DFT results

At the HSE06 on r²SCAN geometries level, a Ga atom (bonded to 5 O; 3.24 Å from the defect) at interstitial H (charge -1; as a hydroxyl; nearest metals Ga at 2.4 Å, Ga at 2.6 Å, Zn at 2.6 Å, Ga at 2.7 Å and Zn at 2.9 Å) in a-Ga-Zn-O (cation ratio Ga:Zn = 5:1) (remark: such values missed their lab check; a learned potential made the glass; metals trap two of the electrons; includes a lasting rearrangement of the glass) shows a ⁷¹Ga C_Q of -16.4 MHz.
At the r²SCAN+rVV10 level, a surface O atom (bonded to 2 H and Al; donating an H bond to F, donating an H bond to O; 0.1 Å above the adsorbate-free surface's top heavy atom) beside reacted HF (split into F (on Al) and H (on O)) on hydroxylated α-Al2O3(1-102), with 4.1 terminal OH and 4.1 bridging OH per nm² (coverage 0.82 per nm²) (remark: other products may be lower) shows a min. O-H bond distance of 0.98 angstrom, a largest bond length d(O–H) of 1.01 angstrom, an O–Al bond length of 1.89 angstrom, a H···A contact length of the donated hydrogen bond (A = O) of 1.62 angstrom and a H···A contact length of the donated hydrogen bond (A = F) of 1.79 angstrom.
At the ωB97M-V//r²SCAN+rVV10 level, the ligand transfer F* + Hhfac → hfac* + HF, which hands hfac to a top Sn atom (originally bonded to 6 F) on (001) SnF4 (surface area of 1.65 nm² per cell) (remark: not checked against measurements) shows an E(most strongly bound state found) − E(separated reactants) of -0.77 eV and a ΔE_rxn from the most strongly bound state found to the separated products of 0.73 eV.
According to PBEsol ΔSCF on r²SCAN+rVV10 geometries, a C atom (bonded to H, 2 C and Ru, and to Hf of the surface) of intact adsorbed Ru(EtCp)2 on amorphous HfO2 with 6.7 F per nm² (coverage 0.84 per nm²) (remark: not checked against measurements; one small patch, and a learned potential made the glass; the surface is metastable, as it has a lower form) has a core-level C 1s binding-energy shift (relative to C bonded to H, 2 C and Ru in gaseous Ru(EtCp)2, 1.43, 1.43 and 2.18 Å from its heavy neighbours) of 0.30 eV.
At the r²SCAN+rVV10 + harmonic transition-state theory on rescaled rev-vdW-DF2 geometries and vibrations level, inward diffusion of F at the Ni/Si-terminated NiSi(111) surface (axes b < a < c, the most weakly bound atom of an adsorbed layer of 5.2 F atoms/nm² (4 per cell), with the others left on the surface, from its most stable site up to 2.15 Å deep to that 2.15 to 4.3 Å deep) (remark: not checked against measurements; metastable, as a structure with another adatom moved lies lower) shows a decimal logarithm of the rate constant k in reciprocal seconds at 200 °C of 7.7, a decimal logarithm of the rate constant k in reciprocal seconds at 300 °C of 8.6 and a decimal logarithm of the rate constant k in reciprocal seconds at 400 °C of 9.3.
At the rev-vdW-DF2 level, solid Fe(C8H7)(C5H5) (C8H7 has SMILES CC#Cc1ccc[cH-]1) (crystalline molecular solid, P-1 symmetry, primitive-cell Z = 4) (remark: this method missed its lab check on differences between like compounds) shows a vibrational zero-point energy of the vapour relative to the solid of -3.8 kJ/mol.
According to LC-ωPBE-D3(BJ)/SMD//B3LYP-D4, the aqueous cleavage of the Ge-Ge bond of Ge(OH)2-Ge on an edge of a ten-atom cage cut from germanium and capped with H, as on a (100) face (a cluster model of germanium) by HF2⁻ (extra explicit waters: 3, etchant: 1 M, mechanism: direct (no adduct), path: alternative to the lowest found) (remark: this method missed its lab check; ωB97M-V's barriers for Ge and SiGe are far above those from measured etch rates) has a free energy of activation ΔG_act (25 °C, max. rise from reactants or any prior minimum) of 139.2 kJ/mol.
According to r²SCAN on PBEsol geometries, Ta randomly substituted for Ti in TiN (No. 225) (Ti-site fraction 24%, overall site fraction 12.0/100) has a density of states at the Fermi level of 0.43 states/(eV atom).
At the LDA level, Pr-doped monoclinic HfO2 (P21/c) with Pr on 18.8% of cation sites and charge-compensating vacancies on 4.69% of O sites (no applied stress, one SQS realization with cell contents Hf26Pr6O61) (remark: not checked against measurements) shows a pseudocubic lattice parameter, shortest axis of 5.149 angstrom, an intermediate edge length of the pseudocubic cell of 5.202 angstrom and a maximum pseudocubic lattice parameter of 5.271 angstrom.
At the r²SCAN on r²SCAN+rVV10 geometries level, an O atom (in C2H5O; bonded to C, and to Ti of the surface; accepting an H bond from O) of the adsorbed product of the step OH* + EtOH → OEt* + H2O on hydroxyl-covered anatase TiO2(001) with a terminal OH density of 4.7 × 10¹⁴ cm⁻² (θ = 0.78 nm⁻²) (remark: the real surface's full reconstruction is left out; the product may have lower forms) shows a ground-state QTAIM charge of O of -1.13 e, a Bader charge on O in the core-hole state, including the charge of the hole of -0.69 e and a Bader electrons gained by the adsorbate upon core-hole creation (overestimates the charge transfer) of 0.38.
According to r2SCAN, an O atom (bonded to 2 Ga and 1 Zn; 2.69 Å from the defect) at an O vacancy holding two H (charge 0; as two H on metals; the missing O was bonded to 3 Ga and 1 Zn; nearest metals Ga at 1.7 Å, Ga at 2.0 Å, Ga at 2.4 Å, Zn at 2.7 Å and Ga at 3.5 Å) in amorphous In-Ga-Zn oxide (In:Ga:Zn = 1:4:1) (remark: such values missed their lab check; a learned potential made the glass) has a ¹⁷O NMR quadrupolar coupling parameter C_Q of 4.88 MHz and an electric field gradient asymmetry parameter of 0.84.
At the HSE06 level, N on O's site with added H near the interface of amorphous Al2O3 on ZnO(11-20) (z = 2.3 Å into ZnO, with z = 0 at interface 1) (remark: one site in one model; the passivant doesn't stay bonded at the defect) shows a spin-only total magnetic moment of the supercell, charge state +1 of 1 Bohr magnetons and a largest Hirshfeld atomic magnetic moment, on N, in charge state +1 of 0.75 Bohr magnetons.
At the RPBE on r²SCAN geometries level, a substitutional Sn dopant in W (No. 223) (lowest-energy inequivalent site) (remark: not checked against measurements) shows an E_sol(Sn) vs. bulk Sn of 1.72 eV.
At the RPBE on r²SCAN geometries level, Sc diffusion via vacancies in IrAl (No. 221) (substituting for Al, as a complex with a vacant Al site) (remark: the same calculation in r2SCAN missed its lab check) shows an activation energy for diffusion with a frozen-in vacancy concentration of 2.83 eV.
According to HSE06, Mg-site Cd in MgO (No. 225) (charge +1, spin 1/2, about D2h symmetry, nucleus: Mg with 6 O at 2.06 to 2.15 Å, 2.15 Å from the atom with the most spin, mean of 4 alike) (remark: the isotropic part lacks core polarization) has an isotropic part of the ²⁵Mg hyperfine tensor of 1.13 MHz and a ²⁵Mg axial hyperfine parameter b (A∥ = a + 2b) of 0.07 MHz.
According to r2SCAN, Y- and F-doped o-Hf0.5Zr0.5O2 (Pca2₁), Y on 12.5% of cation sites and F on 6.25% of anion sites (no applied stress, one SQS realization with cell contents Hf14Zr14Y4O60F4) has an average clamped static dielectric constant of 22.5, a static dielectric constant along the long a axis at fixed strain of 19.5, a constant-strain static dielectric constant, b-axis component of 23.5 and an εc at fixed strain (static, polar axis) of 24.6.
According to HSE06, Ti-site Cd in tetragonal BaTiO3 (remark: the perfect host is probably unstable at 0 K) has a distance between Cd and its nearest neighbor O in the 0 charge state of 2.15 angstrom, a Δr(Cd) from the lattice site, q = 0 of 0.08 angstrom, a distance between Cd and its nearest neighbor O in the -2 charge state of 2.19 angstrom and a Δr(Cd) from the lattice site, q = -2 of 0.09 angstrom.
According to r²SCAN with semicore states, an O atom (bonded to 1 Ga and 3 Zn at 1.87 to 2.15 Å) in amorphous In-Ga-Zn-O (In:Ga:Zn = 1:3:2) (defect-free quenched configuration #6) (remark: such values missed their lab check; a learned potential made the glass) has a ¹⁷O NMR quadrupolar coupling parameter C_Q of 2.61 MHz.
According to HSE06, B-site Rh in c-BN (remark: less sure for a partly filled d or f shell; the host's gap may be too narrow) has a (+1/+2) charge transition level above the VBM of 1.13 eV, a (+1/+2) charge transition level below the CBM of 4.66 eV, a (0/+1) charge transition level above the VBM of 2.33 eV, a (0/+1) charge transition level below the CBM of 3.46 eV, a (-1/0) charge transition level above the VBM of 3.34 eV and a (-1/0) charge transition level below the CBM of 2.45 eV.
According to LAK on r²SCAN geometries, an In atom (bonded to 6 O; 3.79 Å from the defect) at an O vacancy holding one H (charge +1; as H on metal; the missing O was bonded to 4 In; nearest metals In at 1.9 Å, In at 2.1 Å, In at 2.4 Å, In at 2.6 Å and In at 3.3 Å) in amorphous In-Zn oxide (In:Zn = 2:1) (remark: such values missed their lab check, which had only other elements; a learned potential made the glass) has a C_Q (e²qQ/h) of ¹¹⁵In of 203 MHz.
According to LAK on r²SCAN geometries, a Zn atom (bonded to 4 O at 1.89 to 2.11 Å) (the 2nd highest in coupling of 3 such) in a-Ga-Zn-O (cation ratio Ga:Zn = 1:5) (defect-free quenched configuration #3) (remark: such values missed their lab check; a learned potential made the glass) has a ⁶⁷Zn NQCC (C_Q) of -21.3 MHz.
At the DD-RSH-CAM level, Al-site Cu in YAG (Y3Al5O12) (No. 230) (lattice site of multiplicity 16 and Wyckoff letter a, bonded to 6 O, bond lengths averaging 1.92 Å) (remark: this method missed its lab check on levels) shows a ZPL of the conduction-band-to-defect transition (initial charge state 0) of 4.86 eV, a relaxation energy E_rel (electron capture, initial charge 0) of 1.43 eV, an average phonon energy ⟨ħω⟩ for electron trapping at a defect of charge 0 of 77 meV, a lower limit of the Huang-Rhys parameter for electron capture at q = 0 of 18.5, a classical CC-diagram barrier to nonradiative electron trapping by a defect of charge 0 of 2.06 eV and a peak emission energy Eem for electron capture at charge 0 (if radiative) of 3.43 eV.
According to harmonic transition-state theory on RPBE//rev-vdW-DF2, the reaction Al(CH3)2* → Al(CH3)* + CH3* on Pt(111) (remark: no saddle, as the path falls straight to the products; a reactant or product has no intact minimum) has a common logarithm of the rate constant of the back reaction in s⁻¹ per site, at 300 °C and unit coverages of 7.8.
According to LAK on r²SCAN geometries, an In atom (bonded to 5 O; to 6 O without the defect; 2.73 Å from the defect) at an O vacancy (charge +2; the missing O was bonded to 3 In and 1 Zn; nearest metals In at 2.0 Å, Zn at 2.3 Å, In at 2.4 Å, In at 2.7 Å and In at 3.5 Å) in a-In-Zn-O (cation ratio In:Zn = 1:3) (remark: such values missed their lab check, which had only other elements; a learned potential made the glass; includes a lasting rearrangement of the glass; the sign means little, as η is near 1) has a C_Q (e²qQ/h) of ¹¹⁵In of 177 MHz.